DFT results

crystal, symmetry, method, partial DOS of Sc 3d states at EF per eV and Sc atom, partial DOS of Ni 3d states at EF per eV and Ni atom, partial DOS of Al 3p states at EF per eV and Al atom
ScNi2Al5, I4/mmm, r²SCAN, 0.64, 0.43, 0.21